Calculated properties

Crystal  Space group  System  Theory  Remark  Seebeck coefficient S at T = 300 K and doping concentration 1e+18 cm⁻³ [μV K⁻¹]  Seebeck coefficient S at T = 300 K and doping concentration 1e+19 cm⁻³ [μV K⁻¹]  Seebeck coefficient S at T = 300 K and doping concentration 1e+20 cm⁻³ [μV K⁻¹]  Seebeck coefficient S at T = 300 K and doping concentration 1e+21 cm⁻³ [μV K⁻¹]
Al2O3  C2/m  holes  r2SCAN with spin–orbit coupling  -  736  537  339  142
tetragonal CuAlSiSe4  #82  holes  HSE06 with spin–orbit coupling  -  674  477  287  131
La5GaTe8  I-4  electrons  r2SCAN with spin–orbit coupling  The undoped crystal's own electrons and holes change the coefficient by 10 μV/K or more up to 10¹⁸ per cm³ at 900 K, and the second set's often at heavier doping and lower temperature too. Those values hang on the gap, and on giving electrons and holes the same relaxation time. r2SCAN usually makes a gap too narrow. HSE06 gives these bands a gap of 1.38 eV  -427  -236  -98  -67
δ-germanium disulfide  #142  holes  r2SCAN with spin–orbit coupling  -  682  484  286  87